DFT results

Task: estimate the one-shot HSE06 on r2SCAN+rVV10 orbitals and geometries result for the 8-cation-layer CeO2(110) slab (fluorite, Fm-3m) in vacuum (after adsorption of 4 H2O per 42 Å² on each of the two surfaces) (remark: not checked against measurements).
Answer: energy relative to the bulk cubic (fluorite, Fm-3m) phase and free H2O at 0 K -40.6 meV per cation